Calculated properties

SnCuS2 [#53]
functional: DFT-r2SCAN
theoretical band gap Eg: 0.00 eV

ordered Mg0.75Cd0.25Te [#215], at 1 GPa
functional: DFT-r2SCAN
average volume per atom: 33.2 Å^3/atom

LaTiPt2Al [#119]
functional: DFT-HSE06
DOS within ~0.2 eV of EF: 0.780 states/eV per atom

VNbMoP3 [#146], -1.6% biaxial strain in the (0001) plane
functional: SOGGA
average volume per atom: 13.8 Å^3/atom

YAl2Ga2N5 [#160], on the lattice of ScAl2Ga2N5
functional: DFT-HSE06
theoretical band gap Eg: 3.37 eV

ZrGe [Cmcm], +3% biaxial strain in the (001) plane
functional: HSE12
average volume per atom: 19.2 Å^3/atom

LuAlO3 [#74]
functional: r²SCAN+D3(BJ)-ATM
average volume per atom: 9.9 Å^3/atom

Ti2Ga3N5 [#44]
functional: DFT-PBEsol
remark: without LO-TO splitting
ω_max(Γ): 666 cm⁻¹

MgZrN2 [R-3m]
functional: r²SCAN+rVV10
average volume per atom: 11.4 Å^3/atom

pyrite-type SiO2, at 6 GPa
functional: DFT-PBEsol
theoretical band gap Eg: 4.66 eV
expt.: SiO2 (phase not stated) at ambient pressure: band gap 9.1 eV (298 K)

In3P2As [#44]
functional: DFT (LDA)
remark: without LO-TO splitting
ω_max(Γ): 331 cm⁻¹

AgAl3As2Te2 [#115]
functional: PET-OMAD-S (machine-learned potential)
average volume per atom: 26.2 Å^3/atom

Al3B2P3Sb2 [#160]
functional: MACE-MPA-0 (machine-learned potential)
lowest optical-branch frequency at the BZ center (negative for an imaginary mode): 50.99 cm⁻¹

Ga6PAs2Sb3 [#156]
functional: DFT-PBEsol
lowest optical-branch frequency at the BZ center (negative for an imaginary mode): 31.85 cm⁻¹
lattice thermal conductivity (κxx + κyy + κzz)/3 at 300 K: 15.46 W/m·K
phonon thermal conductivity perpendicular to the c-axis at 300 K: 17.35 W/m·K
directionally averaged lattice thermal conductivity at 300 K without isotope scattering: 15.73 W/m·K

Sr2AgCu [#160]
functional: DFT-HSE06
remark: doubtful: it includes the strain energy of another functional's geometry
formation enthalpy: -0.14 eV per atom

Cu3AgCl4 [#121], +1.6% biaxial strain in the (001) plane
functional: DFT-HSE06
lowest optical-branch frequency at the BZ center (negative for an imaginary mode): 36.59 cm⁻¹

Ru3AuAl4 [#47]
functional: r²SCAN+SOC
formation enthalpy: -0.73 eV per atom

Nb7Pt [P4/mmm]
functional: SG4
B0: 204 GPa

HfNbPtS6 [#156]
functional: r²SCAN+rVV10
unit-cell edge length a: 3.520 Å
c: 17.06 Å
density: 5.978 g cm⁻³
nearest-neighbor distance averaged over all atoms: 2.469 Å

NaCl-type BaO
functional: rigid-ion Morse (force field)
average volume per atom: 20.8 Å^3/atom

LaYGaAl [#38]
functional: DFT-HSE06
average volume per atom: 27.1 Å^3/atom

PbSTe [#186], on the lattice of SnSTe
functional: DFT-HSE06
theoretical band gap Eg: 0.00 eV

KMgSbCl6 [P312]
functional: DFT-r2SCAN
effective mass of electrons: 1.40 m_e

CsNa2Bi [#59]
functional: TPSS
remark: doubtful: the gap is so narrow that the bands may be crossed or inverted
theoretical band gap Eg: 0.09 eV